HSE06 on r2SCAN geometries predicts that an O atom (bonded to 2 In and 1 Ga at 1.86 to 2.14 Å) in amorphous InGaO_x (In/Ga = 2/1) (defect-free, melt-quenched sample 8) (remark: such values missed their lab check; a learned potential made the glass) has a C_Q (e²qQ/h) of ¹⁷O of 5.59 MHz.
LAK on r2SCAN geometries predicts that an O atom (bonded to 2 In and 2 Ga; 3.74 Å from the defect) at an O vacancy (charge 0; the missing O was bonded to 3 In and 1 Ga; nearest metals Ga at 1.6 Å, In at 2.1 Å, In at 2.6 Å, In at 2.6 Å and Ga at 3.6 Å) in amorphous InGaO_x (In/Ga = 1/1) (remark: such values missed their lab check; a learned potential made the glass) has a C_Q (e²qQ/h) of ¹⁷O of 2.45 MHz.